Calculated properties

When Ba3NaS3Br [R3m] is calculated with vdW-DF-cx, the magnetic moment per atom is 0.00 Bohr magnetons per atom.
When Al4V2MgSi [Pmm2] is calculated with GGA-PBE, the magnetic moment per atom is 0.00 Bohr magnetons per atom.
When stannite-type SnHgCu2Se4 is calculated with HSE06 hybrid DFT, the magnetic moment per atom is 0.00 Bohr magnetons per atom.
We ran r2SCAN meta-GGA on RuFe3N [Pm-3m] and found that its magnetic moment per atom is 2.09 Bohr magnetons per atom.
We ran r2SCAN meta-GGA on SnPtTh [P63mc] and found that its magnetic moment per atom is 0.00 Bohr magnetons per atom.
We ran r²SCAN+rVV10 on Cd2SeBr2 [R-3m] and found that its magnetic moment per atom is 0.00 Bohr magnetons per atom.
When Rh2NbB2 [Imm2] is calculated with r2SCAN meta-GGA, the magnetic moment per atom is 0.00 Bohr magnetons per atom.
We ran r2SCAN meta-GGA on Bi2Li [I4/mmm] and found that its magnetic moment per atom is 0.00 Bohr magnetons per atom.
We ran r2SCAN meta-GGA on Ba3Ta6Si4O26 [P-62m] and found that its magnetic moment per atom is 0.00 Bohr magnetons per atom.
When Fe2Be3Zn [R-3m] is calculated with GGA-PBE, the magnetic moment per atom is 0.68 Bohr magnetons per atom.
We ran r²SCAN+rVV10 on VLiCs2O4 [Pmn21] and found that its magnetic moment per atom is 0.00 Bohr magnetons per atom.
We ran r²SCAN+rVV10 on Ba2P7Br [P21/m] and found that its magnetic moment per atom is 0.00 Bohr magnetons per atom.
When GeS [R3m] is calculated with GGA-PBEsol, the magnetic moment per atom is 0.00 Bohr magnetons per atom.
When Zr3Ru3Sb2As [P-62m] is calculated with r2SCAN meta-GGA, the magnetic moment per atom is 0.00 Bohr magnetons per atom.
When CsB3O5 [P41] is calculated with r2SCAN meta-GGA, the magnetic moment per atom is 0.00 Bohr magnetons per atom.
We ran r²SCAN+rVV10 on Sn2AgNaTe3 [R3m] and found that its magnetic moment per atom is 0.00 Bohr magnetons per atom.
When Hg3I [Fdd2] is calculated with r²SCAN+rVV10, the magnetic moment per atom is 0.00 Bohr magnetons per atom.
When SrZn(SeCN)4 [I-4c2] is calculated with r2SCAN meta-GGA, the magnetic moment per atom is 0.00 Bohr magnetons per atom.
We ran HSE06 hybrid DFT on CuBiSCl2 [Cmcm] and found that its magnetic moment per atom is 0.00 Bohr magnetons per atom.
We ran r2SCAN meta-GGA on TiZrS4 [P2/m] and found that its magnetic moment per atom is 0.00 Bohr magnetons per atom.
We ran GGA-PBEsol on IrYH3 [Pm-3m] and found that its magnetic moment per atom is 0.00 Bohr magnetons per atom.
We ran r2SCAN meta-GGA on OsScB2 [Pnma] and found that its magnetic moment per atom is 0.00 Bohr magnetons per atom.
When Pt2SrSb2 [P4/nmm] is calculated with r2SCAN meta-GGA, the magnetic moment per atom is 0.00 Bohr magnetons per atom.
When Bi2CaO4 [I4/mmm] is calculated with r2SCAN meta-GGA, the magnetic moment per atom is 0.00 Bohr magnetons per atom.
We ran r²SCAN+rVV10 on SnGe [F-43m] and found that its magnetic moment per atom is 0.00 Bohr magnetons per atom.
When AgK3Se2 [R-3c] is calculated with r²SCAN+rVV10, the magnetic moment per atom is 0.00 Bohr magnetons per atom.
We ran r2SCAN meta-GGA on Nb3KS6 [P6322] and found that its magnetic moment per atom is 0.07 Bohr magnetons per atom.
We ran r2SCAN meta-GGA on Tl2Pd3Se2 [R-3m] and found that its magnetic moment per atom is 0.00 Bohr magnetons per atom.
We ran r2SCAN meta-GGA on ThO2 [Pnma] and found that its magnetic moment per atom is 0.00 Bohr magnetons per atom.
We ran r²SCAN+rVV10 on Sc2(SO4)3 [R-3c] and found that its magnetic moment per atom is 0.00 Bohr magnetons per atom.
We ran r2SCAN meta-GGA on Ca2NaKCl6 [R3] and found that its magnetic moment per atom is 0.00 Bohr magnetons per atom.
We ran rev-vdW-DF2 on ThTe4 [I4/mmm] and found that its magnetic moment per atom is 0.00 Bohr magnetons per atom.